DFT results

KN5O2P [P21/c]
functional: r2SCAN
calculated band-gap energy: 0.0 eV